Al₈Ga₄PtCoLa₂ [No. 139] | AM05 (remark: doubtful: it includes the strain energy of another functional's geometry) | E_f: -0.61 eV atom⁻¹
IrPtNiSi3 [Pmm2] | PET-OMat-S (machine-learned potential) | E_f: -0.38 eV atom⁻¹